First-principles data

DFT (r2SCAN) run on Ba2V2O7 (barium vanadium oxide) in C2/m, monoclinic, (11-1) facet, 2 O termination above V finished: surface energy = 0.44 J/m²
DFT (r2SCAN) run on NaCl-type HoSe, (111) facet, a half layer of Se termination above Ho finished: surface energy = 0.97 J/m²
DFT (r2SCAN) run on HoMnSi (holmium manganese silicide) in Pnma, orthorhombic, (100) facet, Ho termination above Mn finished: surface energy = 1.67 J/m²
r²SCAN+rVV10 run on InSb2Te4 in R-3m, rhombohedral, (0001) facet, Te termination above Sb finished: surface energy = 0.17 J/m²